Calculated properties

| Compound | Space group | Method | Result |
|---|---|---|---|
| CuCr2S4 | Fd-3m | r2SCAN | plasma frequency 1.69 eV; rms Fermi velocity ⟨v_F²⟩^(1/2) 2.51 ×10⁵ m/s; interconnect figure of merit ρλ 47.6 ×10⁻¹⁶ Ω m²; transport spin polarization 37 % |
| Mg2TiRh2 | Cmmm, no. 65 | r2SCAN | plasma frequency 3.57 eV; rms Fermi velocity ⟨v_F²⟩^(1/2) 5.08 ×10⁵ m/s; interconnect figure of merit ρλ 22.3 ×10⁻¹⁶ Ω m²; minimum plasma frequency 2.54 eV; Drude plasma energy (maximum over directions) 4.94 eV; resistivity–mean free path product along the best axis 12.1 ×10⁻¹⁶ Ω m² |
| Sc2SnC | R-3m | r2SCAN | plasma frequency 4.80 eV; rms Fermi velocity ⟨v_F²⟩^(1/2) 6.48 ×10⁵ m/s; interconnect figure of merit ρλ 17.8 ×10⁻¹⁶ Ω m²; minimum plasma frequency 1.95 eV; Drude plasma energy (maximum over directions) 5.71 eV; resistivity–mean free path product along the best axis 13.5 ×10⁻¹⁶ Ω m² |
| CoRh4Pt | P4/mmm, no. 123 | r2SCAN | plasma frequency 6.34 eV; rms Fermi velocity ⟨v_F²⟩^(1/2) 3.89 ×10⁵ m/s; interconnect figure of merit ρλ 5.43 ×10⁻¹⁶ Ω m²; minimum plasma frequency 5.44 eV; Drude plasma energy (maximum over directions) 6.74 eV; resistivity–mean free path product along the best axis 4.71 ×10⁻¹⁶ Ω m² |